β-gallia-type Ga2O3 (100) with an Ir (111) overlayer | r²SCAN+rVV10 with HSE06 band edges | electron barrier: 0.92 eV [experimental value: Ir on Ga2O3 (β): Schottky barrier for electrons 1.29 eV (n-type, e-beam evaporated contact, ideality factor 1.45, I-V)]
LaGa2 (10-11)/SrS2 (112) | r²SCAN+rVV10 with HSE06 band edges (remark: this method failed a lab check: a barrier's change between two metals on one substrate) | electron barrier: 1.56 eV | hole barrier: 0.82 eV
LiF (001) with a Rh (001) overlayer | r²SCAN+rVV10 with HSE06 band edges | electron barrier: 6.81 eV
AlSb (110) contacted by Ta2Se | r²SCAN with HSE06 band edges (remark: this method failed its lab check) | electron barrier: 1.44 eV | hole barrier: 0.13 eV
Mo5Si3 (100)/SiO2 (001) (I-42d) | r²SCAN+rVV10 with HSE06 band edges (remark: this method failed a lab check: a barrier's change between two metals on one substrate) | electron barrier: 3.36 eV | hole barrier: 4.47 eV
Nb3Si2 (111)/Sm2O2S (01-11) | r²SCAN+rVV10 with HSE06 band edges (remark: this method failed a lab check: a barrier's change between two metals on one substrate; 4f levels left out) | electron barrier: 0.63 eV | hole barrier: 3.31 eV
AlTi4N3 (0001)/NdRhO3 (100) | r²SCAN+rVV10 with HSE06 band edges (remark: this method failed a lab check: a barrier's change between two metals on one substrate; 4f levels left out) | electron barrier: 0.63 eV | hole barrier: 1.64 eV
Sn (100)/tetragonal GeO2 (110) | r²SCAN+rVV10 with HSE06 band edges (remark: this method failed a lab check: a barrier's change between two metals on one substrate) | electron barrier: 0.53 eV | hole barrier: 3.22 eV
Ti5Te4 (100)/GaSb (110) | r²SCAN+rVV10 with HSE06 band edges (remark: this method failed a lab check: a barrier's change between two metals on one substrate) | electron barrier: 0.54 eV | hole barrier: 0.07 eV
Nb5Ge3 (110)/ZnTe (110) | r²SCAN+rVV10 with HSE06 band edges (remark: this method failed a lab check: a barrier's change between two metals on one substrate) | electron barrier: 0.97 eV | hole barrier: 1.07 eV
interface between Al0.6Mg0.4O0.95N0.24 and 4H-SiC | r²SCAN with hybrid band edges (remark: a learned potential made the glass; this method failed a lab check: barrier for electrons) | electron barrier: 0.314 eV
Ta2GaC (0001)/cubic PbTiO3 (100) | r²SCAN+rVV10 with HSE06 band edges (remark: this method failed a lab check: a barrier's change between two metals on one substrate) | electron barrier: 0.06 eV | hole barrier: 2.65 eV
Ge (100) contacted by ZrMo2 | r²SCAN with HSE06 band edges (remark: this method failed its lab check) | electron barrier: 0.49 eV | hole barrier: 0.16 eV
Pm-3m YAg(110) on F-43m InSb(110) | r²SCAN+rVV10 with HSE06 band edges (remark: this method failed a lab check: a barrier's change between two metals on one substrate) | electron barrier: -0.22 eV | hole barrier: 0.31 eV
diamond (110) contacted by Au | r²SCAN with HSE06 band edges (remark: this method failed its lab check) | electron barrier: 3.71 eV | hole barrier: 1.58 eV [experimental value: Au on C (diamond): Schottky barrier for holes 1.71 eV (300 K)]
NiSi2 (111)/MgV2O6 (001) | r²SCAN+rVV10 with HSE06 band edges (remark: this method failed a lab check: a barrier's change between two metals on one substrate) | electron barrier: 0.51 eV | hole barrier: 3.47 eV